an O vacancy holding two H in amorphous InGaZnO4 of low density (5.24 g/cm³), mean over sites by HISS (remark: a learned potential made the glass; not checked against measurements) -> (0/2+) transition level below the conduction band -0.01 eV, trap depth below E_C of the (+2/0) level, after any downhill migration hop in each charge state 0.11 eV
slab model of the monoclinic HfO2 (111) surface (P21/c, free-standing, 5 cation layers), bare 2×1 slab by one-shot HSE06 on r²SCAN+rVV10 orbitals and geometries (remark: not checked against measurements; the k-mesh can miss a band edge) -> electron affinity from the bulk CBM, averaged over both surfaces 2.34 eV
low quartz (SiO2), hydrogen-nitrogen pair (H_i–N_O), charge -1, spin 1/2, about C1 symmetry, nucleus: Si with 4 O at 1.66 to 1.70 Å, 2.29 Å from the atom with the most spin by HSE (remark: this charge is never the stable one) -> site spin magnetisation (Voronoi-cell integration) 0.271 electrons, s-orbital spin population in the atom's PAW sphere 0.063 electrons, p-orbital spin population in the atom's PAW sphere 0.079 electrons, integrated d spin density inside the atomic PAW sphere 0.029 electrons
the reaction Ru(CH3)Cp(CO)2(g) + 5 NH3(g) → Ru(s) + 5 HCN(g) + 2 CO(g) + 7 H2(g) + CH4(g) by CCSD(T) with measured sublimation enthalpies -> reaction enthalpy at 298 K 8.20 eV
bare Mo(110) surface, reaction TaCl5 → TaCl2* + Cl* + Cl* + Cl* (in which further bonds part too), surface cell area 1.12 nm² by optB88-vdW//r²SCAN+rVV10 (remark: not checked against measurements; other bonds change too) -> annealed-surface reaction energy, separated reactants to adsorbed products -4.92 eV